{"compound": "MnCaSe2", "space_group": "R-3m", "method": "AM05", "remark": "not the ground state", "net magnetic moment μ [Bohr magnetons per atom]": 1.25}